DFT results

Within r2SCAN molecular dynamics, the recoil ejection of SiH from the surface of Si(111), with one H on each top Si atom (kick 25° from the outward normal at a random open azimuth to the group SiH as a whole, which has 3 Si-Si bonds to the surface and whose Si lies 1.50 Å below the highest atom, 1.15 nm² cell at 0 K, one trajectory after a recoil of 10.03 eV) is found to have a kinetic energy of the SiH along the normal (at 7.88 fs) of 7.17 eV, a kinetic energy of the SiH along the normal (at 15.02 fs) of 5.24 eV, a kinetic energy of the SiH along the normal (at 24.85 fs) of 3.10 eV, a kinetic energy of the SiH along the normal (at 37.5 fs) of 1.96 eV, a kinetic energy of the SiH along the normal (at 52.21 fs) of 1.30 eV and a kinetic energy of the SiH along the normal (at 71.81 fs) of 0.87 eV.